DFT results

When a neutral W vacancy defect in FeW2Ta3 [P4/mmm] (relative to the pure elements, supercell of 24 atoms) is calculated with MS-B86bl (remark: doubtful: it includes the strain energy of another functional's geometry), the ΔEf is 3.11 eV.

We ran DFT (r2SCAN) on a neutral Au vacancy (site 2 of 6) in BaAu12 [C2/m] (26-atom cell, Au-rich) (remark: doubtful: it includes the strain energy of another functional's geometry) and found that its ΔEf is 0.44 eV.

When a neutral Y vacancy defect in YB [Cmcm] (B-rich limit, 36-atom supercell) is calculated with hybrid DFT (HSE06) (remark: doubtful: it includes the strain energy of another functional's geometry), the ΔEf is 1.93 eV.

We ran MS1 on neutral Te on the Sc site (9-fold site) in Sc5Si2Te [Fmmm] (relative to the pure elements, supercell of 32 atoms) (remark: doubtful: it includes the strain energy of another functional's geometry) and found that its ΔEf is 0.53 eV.

When a neutral Tl vacancy defect in FeTl2LiF6 [Fm-3m] (relative to the pure elements, supercell of 40 atoms) is calculated with DFT (PBEsol), the ΔEf is 2.61 eV.

When a neutral O vacancy defect (site 3 of 4) in RhLa4O7 [C2/m] (relative to the pure elements, supercell of 36 atoms) is calculated with DFT (r2SCAN), the ΔEf is 3.08 eV.

When the neutral Bi self-interstitial in La6GeBi2Te3 [C2/m] (relative to the pure elements, supercell of 36 atoms) is calculated with vdW-DF2 (remark: doubtful: it includes the strain energy of another functional's geometry), the ΔEf is 3.04 eV.

We ran DFT (r2SCAN) on a neutral P vacancy defect (next to 3 Mo and 3 Ta) in MoWTa2P4 [P-6m2] (relative to the pure elements, supercell of 32 atoms) and found that its ΔEf is 3.84 eV.

We ran DFT (r2SCAN) on a neutral Zr vacancy defect (site 2 of 3) in Ga6Zr10C [P-31m] (relative to the pure elements, supercell of 34 atoms) and found that its ΔEf is 2.59 eV.

We ran DFT (PBEsol) on a neutral Ni vacancy (next to 4 Co, 2 Fe, 4 Ni and 2 Pd) in FeCo2PdNi4 [P-4m2] (32-atom cell, from the pure elements) and found that its ΔEf is 1.79 eV.

We ran SOGGA on a neutral Ta vacancy defect (site 2 of 2) in PbTa3S6 [P6_3/mcm] (relative to the pure elements, supercell of 40 atoms) (remark: doubtful: it includes the strain energy of another functional's geometry) and found that its ΔEf is 5.10 eV.

When a neutral Fe vacancy defect in FeMn2Si [I4/mmm] (relative to the pure elements, supercell of 32 atoms) is calculated with DFT (PBEsol) (remark: doubtful), the ΔEf is 1.21 eV.

We ran hybrid DFT (HSE06) on a neutral W vacancy defect (site 2 of 6) in W14TaZr [Cmmm] (relative to the pure elements, supercell of 32 atoms) (remark: doubtful: it includes the strain energy of another functional's geometry) and found that its ΔEf is 4.88 eV.

We ran r²SCAN+D3(BJ) on a neutral Rh vacancy (site 2 of 3) in Sr2Rh4InAs3 [P-4m2] (30-atom cell, from the pure elements) and found that its ΔEf is 1.40 eV.

We ran AM05 on a neutral Mg vacancy defect (10-fold site) in Pd2LaMg10 [P-1] (relative to the pure elements, supercell of 26 atoms) (remark: doubtful: it includes the strain energy of another functional's geometry) and found that its ΔEf is 1.00 eV.

We ran r²SCAN+rVV10 on a neutral Ga vacancy defect (site 6 of 8) in Ga8TeSe6S [P3m1] (relative to the pure elements, supercell of 48 atoms) and found that its ΔEf is 1.50 eV.